Simulation summary

[PBEsol] In₄NP₂As (space group Cm): ΔEf = -0.05 eV per atom